DFT results

aluminum germanide (Al6Ge5) in #167, point defect Mg_Al, 1 in 24
functional: HSE
computed largest gap near EF: 0.652 eV
computed HOMO-LUMO gap: 0.000 eV

ordered AlAs0.8Sb0.2 in #8, point defect V_Sb[0], 50-atom cell
functional: HSE
computed largest gap near EF: 0.638 eV
computed HOMO-LUMO gap: 0.638 eV
total magnetization of the cell: 1 μ_B
largest on-site spin moment: 0.065 μ_B